Computed values

With r2SCAN+rVV10, we obtain for the reaction H2O(g) + C2H5* → OH* + C2H6(g) (exchange with a surface group; the molecule's H atom bonds to the surface group's C atom, and the rest of the molecule stays on the surface) at a surface Ga atom on otherwise H-covered GaN(0001) (H on three top atoms in four, a neighbouring Ga bears H, 1.05 nm² cell) a QTAIM (Bader) charge of the reacting Ga atom at the transition state of 1.62 e, a QTAIM (Bader) charge of the reacting C atom at the transition state of -0.46 e, a QTAIM (Bader) charge of the reacting O atom at the transition state of -1.21 e and a QTAIM (Bader) charge of the reacting H atom at the transition state of 0.45 e.
Calculations on the reaction O-GaMe2* + tBuOH → O-GaMe(OtBu)* + CH4 (co-reactant's ligand exchange; following O-H* + GaMe3 → O-GaMe2* + CH4; the grafted Ga is bonded to one O and one OH of the surface) on (101) surface of α-cristobalite SiO2 with 4.9 Q³ silanols per nm² (simulation cell of area 1.63 nm²) with r2SCAN+rVV10 (remark: charges from the smooth valence density) yield a Bader charge Q_B (reacting Ga, TS) of 1.61 e and a Bader charge Q_B (reacting C, TS) of -0.59 e.